According to revTPSS, Hf5ZrS8 [Cm] has a mass per unit volume of 7.69 g/cm3 and a total density of states (TDOS) at EF of 0.34 per eV per atom.
According to r2SCAN, NiAl7 [Fm-3m] has a net spin moment of 0.00 μ_B/atom.